Calculated properties

monoclinic Cu3O2F2 (No. 14), (010) surface plane, t_film = 12.0 Å by HSE06 => surface energy 0.73 J/m²
hexagonal IrGa2 (No. 189), Sn on the Ga site (12-fold site), on 1 of 18 sublattice sites by optB86b-vdW (remark: doubtful: it includes the strain energy of another functional's geometry) => substitution energy 0.83 eV